DFT results

According to r2SCAN+rVV10, the band of the bend of OH bonded to Ga (one mode per cell) at the reacting site before the step O-Si(SiCl3)Cl2* + H2O → O-Si(SiCl3)Cl(OH)* + HCl (earlier: Si2Cl6 binds at O-H and loses Cl as HCl; SiCl3 = trichlorosilyl) on amorphous InGaZnO4 with 6.9 OH/nm² (A_cell = 1.2 nm²) (remark: not checked against measurements; one small patch, and a learned potential made the glass) has an IR band intensity per simulation cell (electric field along the surface normal) of 15 km/mol.
According to r2SCAN meta-GGA, a Si dangling bond (backed by two O and one Si) with added S near the interface of SiO2 on Si(001) (model 2) (distance from interface 1 into the amorphous SiO2: 0.9 Å) (remark: one site in one model; one charge is only metastable; a lower structure may be missing; the passivant also bonds to other atoms; includes a wider rearrangement of the stack; its rebonding leaves an atom further out short of a bond; the same calculation in HSE06 missed its lab check) has an ε(+1/0) − E_VBM, Si of -1.95 eV.
At the DD-r2SCAN level, the vacancy–B complex (Va_Be–B_Be) in bromellite (beryllium oxide) (lowest-energy configuration for each charge state) (remark: not checked against measurements) shows a lowest diagonal component of the elastic dipole tensor in its principal axes, for charge state -1 and a Fermi level at the valence band edge (positive if it swells the crystal) of -2.9 eV, a second-largest principal value of the elastic dipole tensor Pij at q = -1 with the Fermi level at the valence band edge (positive sign for expansion) of 3.1 eV and a largest principal value of the elastic dipole tensor in charge state -1 with the Fermi level at the VBM (positive for lattice expansion) of 3.3 eV.
At the r2SCAN on PBEsol geometries level, Rh randomly substituted for Cu in tetragonal copper dialuminide (CuAl2) (space group I4/mcm) (11.9 defects per 100 lattice sites, i.e. 36% of the Cu sublattice) shows a density of states at the Fermi level of 0.37 states/(eV atom).
According to TASK, an O vacancy in the interfacial region of orthorhombic Hf0.5Zr0.5O2(100) on amorphous Al2O3 (3.3 Å from interface 1 on the o-Hf0.5Zr0.5O2 side, site with 1 Hf and 2 Zr neighbours) (remark: one site in one model; shallow levels aren't counted) has an equilibrium defect charge state for EF at the orthorhombic Hf0.5Zr0.5O2 VBM of 2 e and a most stable charge state for EF at the conduction band minimum of orthorhombic Hf0.5Zr0.5O2 of -2 e.
At the RPBE//rev-vdW-DF2 level, SiH2Cl on the Si-terminated tetragonal WSi2(112) surface at an initial W coverage of 18.5 atoms/nm² (lateral cell area: 1.24 nm²) (remark: the same calculation in rev-vdW-DF2 missed its lab check on clean surfaces; an adsorbed state may be short-lived; the layer is metastable) shows a formation energy taking SiH4(g), HCl(g) and H2(g) as reference states of -3.09 eV and a change in E_ads with respect to the pristine surface (positive = less strongly bound) of -1.89 eV.
According to rev-vdW-DF2, the reaction Pt(MeCp)(CH3)3(g) + 9 NH3(g) → Pt(s) + 9 HCN(g) + 17 H2(g) (remark: this method missed its lab check, putting depositions too far uphill) has an electronic energy of reaction of 19.11 eV, a Gibbs free energy change at 200 °C for gaseous reactants and products each at 1 bar of 5.48 eV, a Gibbs free energy change at 300 °C for gaseous reactants and products each at 1 bar of 3.43 eV and a Gibbs free energy change at 400 °C for gaseous reactants and products each at 1 bar of 1.34 eV.
At the PBEsol on r2SCAN geometries level, one impact of a neutral 75 eV Ar atom on bare Ru(0001) (incident along the normal, on a line that passes 0.77 Å from Ru at the top and 1.30 Å from Ru 2.0 Å below the top, slab at 0 K) (remark: not checked against measurements; not converged with the k-mesh; one trajectory, not a mean) shows an E(relaxed slab) + E(departed species at rest) − E(initial slab) − E(free projectile) of 7.59 eV.